{"formula": "Al(C₂H₅)₂* + CuCl* → Al(C₂H₅)₂Cl* + Cu* over the Al/Cu-terminated (101) face of theta-CuAl₂", "xc": "harmonic transition-state theory on RPBE//rev-vdW-DF2", "remark": "the saddle is only one stage's, and another may be higher; DFT didn't follow the whole path", "log10(kf/s⁻¹) at 200 °C, per site at unit coverages": 10.9, "log10(kf/s⁻¹) at 300 °C, per site at unit coverages": 11.1, "log10(kf/s⁻¹) at 400 °C, per site at unit coverages": 11.2, "log₁₀(k_−1/s⁻¹), reverse step, per site with θ = 1 for each reacting adsorbate, T = 300 °C": 9.4}
{"formula": "dissociation of N(CH₃)₂* into CH₃NCH₂* and H* on the Al-terminated Al₃Ta(110) surface precovered with 17.2 Al atoms/nm²", "case": "surface cell area 1.4 nm²", "xc": "rev-vdW-DF2", "remark": "the barrier may be too high, as the path starts above the reactants' lowest state; the saddle has no imaginary mode on a rigid slab", "dTS(C-H), breaking bond [Å]": 2.35, "net Bader charge of the adsorbate at the transition state [e]": -0.90, "ZPVE correction to the forward barrier height [eV]": -0.17}
{"formula": "substrate-free Hf₀.₅Zr₀.₅O₂ film with a thickness of 8 cation layers, cut parallel to the (011) plane of the polar Pca21 crystal", "case": "Ps along c, interleaved Hf and Zr atomic layers, each surface carrying 3 H₂O and the positive one donating 1 H⁺ to the negative one, counts per 37 Å² cell", "xc": "r2SCAN on r2SCAN+rVV10 geometries", "remark": "not checked against measurements", "surface energy σ (mean of both faces, relative to the crystal and free H2O at 0 K) [J m⁻²]": -0.17, "energy measured from the monoclinic (P21/c) bulk and a reservoir of free H₂O at 0 K [meV per cation]": 4.8}
{"formula": "Br loss from MoO₂Br₂* to give MoO₂Br* and Br* on the Si-terminated (110) facet of Mo₃Si already carrying 14.8 H adatoms per nm²", "case": "surface cell area 1.35 nm²", "xc": "harmonic transition-state theory on optB88-vdW//rev-vdW-DF2", "remark": "the same calculation in rev-vdW-DF2 missed its lab check on clean surfaces' barriers; the barrier may be too high, as the path starts above the reactants' lowest state; the layer rearranges into a higher form than its reference, and a lower one may exist; may be too fast, as any rise to the separated fragments isn't counted", "log10(sr) at 300 °C, with sr the reactive sticking coefficient without blocking by the layer": 0.0}
{"formula": "the reaction AlI* → Al* + I* on Al-terminated Ni2Al3(10-11)", "xc": "r2SCAN+rVV10//rev-vdW-DF2", "remark": "this method puts whole depositions too far uphill", "energy change of the surface reaction, each species adsorbed on its own [eV]": -0.49}
{"formula": "amorphous In2O3", "case": "O atom (neighbours In at 2.06 Å (which has 4 O), In at 2.10 Å (5 O), In at 2.21 Å (6 O); 2.65 Å from the defect) at an O vacancy (charge +2; the missing O was bonded to 3 In; nearest metals In at 2.1 Å, In at 2.2 Å, In at 2.5 Å, In at 3.4 Å and In at 3.8 Å)", "xc": "HSE06 ΔSCF on r2SCAN geometries", "remark": "not checked against measurements; a learned potential made the glass; without the cell's charged background, about 0.2 eV higher per unit of positive charge", "O 1s BE shift vs. mean O BE of the defect-free film [eV]": 0.30}
{"formula": "gas-phase reaction Hf(NH₂)₂F₂ + NH₃ → Hf(NH₂)₃F + HF", "xc": "collision-limit rate theory on ωB97M-V//ωB97X-D3(BJ)", "remark": "this method missed its lab check on rates; no saddle was found, and the real rate may be far lower", "upper bound on log10(k∞/cm³ molecule⁻¹ s⁻¹) at 100 °C": -25.7, "upper bound on log10(k∞/cm³ molecule⁻¹ s⁻¹) at 200 °C": -22.2, "upper bound on log10(k∞/cm³ molecule⁻¹ s⁻¹) at 300 °C": -19.9, "upper bound on log10(k∞/cm³ molecule⁻¹ s⁻¹) at 400 °C": -18.3}
{"formula": "gas-phase reaction MoO(OH)₂Cl₂ + H₂O → MoO(OH)₃Cl + HCl", "xc": "PBE0-D3(BJ)//ωB97X-D3(BJ)", "remark": "the same calculation in ωB97M-V missed its lab check on activation energies; the saddle lies below the separated products", "activation enthalpy at 298 K relative to the separated reactants on the singlet surface [kJ mol⁻¹]": 2.3}
{"formula": "α-Al₂O₃", "case": "native O interstitial next to substitutional Y on the Al site, charge 0, atom: O with 1 O at 1.43 Å and 3 Al at 1.85 to 1.97 Å, bonded to the defect's own O", "xc": "r2SCAN ΔSCF", "remark": "such values missed their lab check", "ΔEB(O 1s) relative to the perfect crystal [eV]": 2.22, "initial-state component of the oxygen 1s XPS chemical shift, referenced to the defect-free host [eV]": 2.46, "screening contribution to the O 1s binding-energy shift with respect to the pristine crystal [eV]": -0.24}
{"formula": "alpha-quartz SiO2", "sg": "P3221", "case": "Ge on Si's site next to interstitial Cu, charge 0, spin 1/2, about C1 symmetry, nucleus: Si with 4 O at 1.61 to 1.62 Å, 2.78 Å from the atom with the most spin", "xc": "r2SCAN on HSE06 geometries", "remark": "this charge is never the stable one", "atomic spin population (Voronoi partitioning) [electrons]": 0.005}
{"formula": "silicon on the carbon site near the interface of SiO₂ with the polar faces of 4H-SiC (model 3)", "case": "6.4 Å into the 4H-SiC from interface 1, the Si face, (0001), of 4H-SiC against SiO2, at a site bonded to 4 Si, Fermi level at the VBM of 4H-SiC, against Si and graphite", "xc": "HSE06", "remark": "one site in one model; not checked against measurements", "formation energy (q = +2) [eV]": 3.93, "formation energy (q = +1) [eV]": 3.73, "formation energy (q = 0) [eV]": 4.09}
{"formula": "zinc-blende AlAs", "sg": "F-43m", "case": "Be on Al's site next to O on As's site, charge 0, C3v symmetry, local vibrational mode: the 2nd highest of 7, 2-fold degenerate", "xc": "r2SCAN", "harmonic frequency [cm^-1]": 465, "harmonic frequency calculated in the 64-atom host supercell with one k-point [cm^-1]": 466, "¹⁸O-labelled mode wavenumber in the harmonic approximation (label replacing the ¹⁶O of the defect) [cm^-1]": 446}